compound, space group, case, functional, calculated width of the largest electronic gap close to EF [eV], calculated E_LUMO − E_HOMO [eV], expt.
trigonal WMoSSe3, P3m1, "neutral Mo interstitial (Mo(i)), 24-atom cell", rev-vdW-DF2, 0.224, 0.000, -
rhombohedral In2GaAlP4, R3m, -, MS2, 1.168, 1.168, "Al0.25Ga0.25In0.5P (alloy, F-43m): band gap = 2.25 eV (disordered alloy, at direct-indirect crossover composition)"